First-principles data

| Formula | System | Method | Remark | Areal density of Pb(film)–Sr(electrode) contacts [per nm²] | Shortest contact distance between film Pb and electrode Sr atoms [Å] | Mean contact distance d(Pb_film–Sr_electrode) [Å] |
|---|---|---|---|---|---|---|
| tetragonal-phase (P4mm) BaTiO₃(001) with RuO₂-terminated SrRuO₃(001) top and bottom contacts shorted together | 17 cation planes thick, ending in BaO, cubic perovskite SrRuO3 strained to fit the film, abrupt single-domain model, with Pb in place of all the outermost cations at its top interface, polarized toward the top interface, at the interface that the polarization points toward | r²SCAN+rVV10 | not checked against measurements | 6.4 | 3.89 | 3.89 |